Calculations on the gas-phase reaction MoCpH(CO)3 → MoCpH(CO)2 + CO with a collision-limit estimate on r2SCAN-D4//PBE0-D3(BJ) (remark: not checked against measurements; a ground state's spin is unsure) yield an upper limit of log10 k∞ (k∞ in s⁻¹) at 200 °C of -8.2, an upper limit of log10 k∞ (k∞ in s⁻¹) at 300 °C of -3.7 and an upper limit of log10 k∞ (k∞ in s⁻¹) at 400 °C of -0.5.
With scalar-relativistic r2SCAN, we obtain for the La + Hf system (two neutral atoms in free space) (lowest state identified, negative values mean the hafnium end is negative) a μ at 0.4 Å separation of 1.15 D, a μ at 0.45 Å separation of 2.20 D, a μ at 0.5 Å separation of 1.65 D, a μ at 0.6 Å separation of -2.95 D, a μ at 0.7 Å separation of -5.58 D and a μ at 0.8 Å separation of -6.44 D.
Calculations on PtAg3 (Pm-3m) (r2SCAN structure) with r2SCAN + SOC + Boltzmann transport with a constant mean free path (remark: the same calculation in r2SCAN missed its lab check) yield a weak-field ordinary Hall coefficient at 295 K of -1.78 ×10⁻¹⁰ m³/C.
Calculations on the reaction [C6H13S]* + RuO4 → [C6H13S]ORuO3* at a full inhibitor layer of hexanethiol (bound by HexSH → C6H13S* + ½ H2; 5.7 per nm²) on clean Ru(0001) surface (1.57 nm² supercell) with optB88-vdW//r2SCAN+rVV10 (remark: not checked against measurements; the top may be a constrained point on the way into the layer) yield an E_TS relative to the separated reactants of -0.19 eV.
Calculations on initially bare bixbyite In2O3(111), after adsorbing 1.7 HCl per nm² (1.78 nm² cell) with r2SCAN+rVV10 (remark: from a provisional projection) yield a mean Cl-In ICOHP for added Cl bonded to 2 In of -2.76 eV and a ⟨ICOBI⟩(Cl–In), added Cl, CN_In = 2 of 0.38.
With r2SCAN molecular dynamics, we obtain for one impact of a neutral 50 eV Ar atom on Si(100)-2×1 fully covered by F-Si-Si-F dimers (incident along the normal, on a line that passes 1.31 Å from Si 2.5 Å below the top and 0.63 Å from Si 3.9 Å below the top, slab at 0 K, depths below the host's highest atom, negative above it) (remark: one trajectory, not a mean) an increase in potential energy at t = 521 fs of 12.35 eV.
Calculations on the band of the symmetric N-H stretch of weakly hydrogen-bonded NH2 bonded to Si (2 modes per cell) at the reacting site after the step N-H* + Hf(MeCp)2Me(OMe) → N-Hf(MeCp)2(OMe)* + CH4 on (0001) surface of β-Si3N4 bearing 6.0 NH2 and 6.0 NH per square nanometer (cell area 1.5 nm²) with r2SCAN+rVV10 (remark: such values missed their lab check in r2SCAN+rVV10; the product may have lower forms) yield a harmonic vibrational frequency (intensity-weighted average) of 3487 cm⁻¹ and a harmonic wavenumber after deuteration (H → D) of 2520 cm⁻¹.
Calculations on the reaction OctSH → C8H17S* + H* (by S-H scission; OctSH = 1-octanethiol) on clean Mo(110) surface (1.54 nm² supercell) with rev-vdW-DF2//r2SCAN+rVV10 (remark: not checked against measurements) yield an E(adsorbed products) − E(separated reactants) of -3.86 eV.
With harmonic transition-state theory on optB88-vdW//rev-vdW-DF2, we obtain for SiCl2F* -> SiClF* + Cl* on PtSi(011) with Si termination, in the b < a < c setting (remark: the same calculation in rev-vdW-DF2 missed its lab check on barriers) a log10 k_f(200 °C) in s⁻¹ of 8.6, a log10 k_f(300 °C) in s⁻¹ of 9.3, a log10 k_f(400 °C) in s⁻¹ of 9.8 and a 300 °C reverse rate constant per site at unit coverages, log10(k/s⁻¹) of 6.7.
Calculations on B on Se's site in free-standing monolayer 2H-WSe2 with r2SCAN+rVV10 (remark: a lower bound, as the guest's own compounds aren't counted; not checked against measurements) yield an E_f(q = 0), W-rich, μ_B = μ(α-B) of 2.62 eV and an E_f(q = 0), Se-rich, μ_B = μ(α-B) of 3.43 eV.
Calculations on the third transition state in the aqueous cleavage of the Al-O bond of Al(OH)2(H2O)-OSi(OH)3 (a cluster model of a silicate of Al) by H3PO4 (3 further explicit waters, etchant at 1 mol/L, a path on which the metal first binds the new group; at this point: 2 H transfers) with ωB97M-V/SMD//B3LYP-D4 yield a Wiberg bond index (WBI) for the Al-O bond to the departing group of 0.40, a partial charge on the central Al from IAO population analysis of 1.51 e and an intrinsic atomic orbital (IAO) charge of the departing oxygen of -0.98 e.
With hybrid DFT (HSE06), we obtain for Si_i in α-quartz silicon dioxide (charge +3, spin 1/2, about C1 symmetry, nucleus: O with 3 Si at 1.72 to 1.78 Å, 1.78 Å from the atom with the most spin) (remark: this charge is never the stable one) a smallest-magnitude principal value of the ¹⁷O hyperfine tensor of -50.6 MHz, a principal component of A(¹⁷O) with the second-largest magnitude of -51.1 MHz, a largest-magnitude principal value of the ¹⁷O hyperfine tensor of -75.9 MHz and a core correction A_1c to the ¹⁷O Fermi-contact hyperfine coupling of 5.54 MHz.